DFT results

Si(110) surface with all other sites capped by H, band of the Si-C stretch of CH3 bonded to Si (mixed with the wag of SiH2 bonded to C and Si; one mode per cell) at the reacting site before the step SiH2CH3* → SiH* + CH4(g) (at two bonded surface atoms (Si-SiH2CH3 and Si-H)), 1.3 nm² cell | rev-vdW-DF2 | harm. freq.: 681 cm⁻¹
amorphous SiO2 with 4.1 OH/nm², band of the antisymmetric C-H stretch of CH3 bonded to C (5 modes per cell) at the reacting site before the step O-H* + O-Hf(NEtMe)3* → (O)2Hf(NEtMe)2* + HNEtMe (earlier: Hf(NEtMe)4 binds at O-H and loses NEtMe as HNEtMe), 1.5 nm² cell | rev-vdW-DF2 (remark: such values missed their lab check in r2SCAN+rVV10; one small patch, and a learned potential made the glass) | intensity-weighted mean harmonic frequency: 3014 cm⁻¹
H-covered Ge(001)-2×1, with its top layer of Si, band of the bend of H bonded to two Si (mixed with the bend of SiH bonded to two Ge; the higher in wavenumber of 2 such; one mode per cell) at the reacting site after the step H* + H* → H2(g) (with both atoms from the first of two neighbouring top atoms that aren't dimerised (SiH-H and SiH-H); each site atom also has an outer H), 2.6 nm² cell | rev-vdW-DF2 (remark: the product may have lower forms) | harm. freq.: 738 cm⁻¹
(0001) surface of β-Si3N4 bearing 6.0 NH2 and 6.0 NH per square nanometer, band of the antisymmetric N-H stretch of NH2 bonded to Si (one mode per cell) at the reacting site after the step Mo(CO)6 → Mo(CO)5* + CO, 1.5 nm² cell | rev-vdW-DF2 (remark: such values missed their lab check in r2SCAN+rVV10; the product may have lower forms) | harm. freq.: 3467 cm⁻¹
m-HfO2, H interstitial neighboring N replacing O, charge 0, at a 3-fold site of O, C1 symmetry, local vibrational mode: the highest of 2, mainly a stretch of N-H | HSE06 at r2SCAN's lattice | harm. freq.: 3421 cm⁻¹
zircon-type HfSiO4, P replacing Si neighboring N replacing O, charge -2, Cs symmetry, local vibrational mode: the 2nd highest of 3, in a phonon gap | RPBE at r2SCAN's lattice (remark: its lab check passed, but had no case like this) | harm. freq.: 772 cm⁻¹
hydroxylated tetragonal SrTiO3(001), SrO-ended, with 3.3 OH that bridge two Sr and 3.3 lattice OH per nm², band of the O-H stretch of OH bonded to two Sr (4 modes per cell), 1.2 nm² cell | DFT (PBEsol) (remark: such values missed their lab check in r2SCAN+rVV10; the real surface's full reconstruction is left out) | intensity-weighted mean harmonic frequency: 3752 cm⁻¹
hydroxylated α-Al2O3(0001) surface with 15.3 bridging OH groups per nm², band of the symmetric Mo-F stretch of F bonded to Mo (mixed with the Al-O stretch of OH bonded to two Al; bend of OH bonded to two Al; one mode per cell) at the reacting site after the step O-H* + MoF6 → O-MoF5* + HF, 1.4 nm² cell | DFT (PBEsol) (remark: such values missed their lab check in r2SCAN+rVV10; the product may have lower forms) | harm. freq.: 680 cm⁻¹